Computed values

With a calculation of masses (PBEsol's bands fitted to HSE06's, with spin-orbit coupling), we obtain for monoclinic NaSbS2 (carriers: both) a valence band complexity factor Nv*K* from HSE06 of 1.1, an assured HSE06 complexity factor for holes of 1.1 and a smallest HSE06 direct gap between the top two valence bands near the band edge of 0.89 eV.